Computed values

| crystal | symmetry | system | theory | remark | total magnetic moment per atom [μ_B/atom] | measured |
|---|---|---|---|---|---|---|
| NbMnAl | P63/mmc | spins alternating (11-20) planes | HSE06 | - | 0.00 | - |
| VTi2Si2C5 | P3m1 | on the lattice of NbTi2Si2C5 | SOGGA11 | - | 0.03 | - |
| WPt2Co | Cmcm | on the lattice of WRh2Co | PBEsol | - | 0.08 | - |
| gamma′-trinickel aluminide | - | +1.6% uniaxial strain along [111] | HSE12s | - | 0.62 | unstrained Ni3Al (L12, Pm-3m): saturation moment per atom = 0.0575 μB |
| C4H12Br4FeP | F-43m | at 1.5 GPa | HSE06+D3 | - | 0.23 | - |
| CaMnF6 | P312 | - | PBEsol+U | - | 0.38 | - |
| Mn3WO6 | R-3 | - | rSCAN | not the ground state | 1.50 | - |
| Hf2TiVO8 | Immm | - | PBEsol | - | 0.08 | - |